r²SCAN on HSE06 geometries run on monoclinic zirconium dioxide (P2₁/c, monoclinic), Ge–Y defect pair (GeZr–YZr), charge 0, spin 1/2, about C1 symmetry, nucleus: Zr with 7 O at 2.02 to 2.36 Å, 2.12 Å from the atom with the most spin (remark: a lower, rearranged state exists; the isotropic part is numerically unsure by about 3 MHz; the isotropic part lacks core polarization; in a test radical the isotropic part was over 25% off the all-electron value) finished: isotropic ⁹¹Zr hyperfine coupling a = 11.0 MHz
HSE06 hybrid DFT run on HfZrO₄ (HZO) (Pc, monoclinic), Al–F defect pair (AlHf–FO), polar orthorhombic phase, Hf and Zr in alternate (001) planes, charge -1, spin 1/2, on the O site with 2 Hf and 1 Zr at a mean 2.11 Å, about C1 symmetry, nucleus: Zr with 7 O at 2.07 to 2.26 Å, 3.52 Å from the atom with the most spin (remark: hardly checked against measurements for such a metal; much of the isotropic part may be the PAW potential's error; the isotropic part is numerically unsure by about 3 MHz; the orbital term is left out, and may be large; the isotropic part lacks core polarization) finished: isotropic ⁹¹Zr hyperfine coupling a = -17.3 MHz
HSE06 hybrid DFT run on zircon-type ZrSiO₄, P–vacancy defect pair (PSi–VSi), charge 0, spin 1/2, about Cs symmetry, nucleus: Zr with 8 O at 2.11 to 2.27 Å, 4.83 Å from the atom with the most spin (remark: the isotropic part is numerically unsure by about 3 MHz; the isotropic part lacks core polarization) finished: isotropic ⁹¹Zr hyperfine coupling a = 0.47 MHz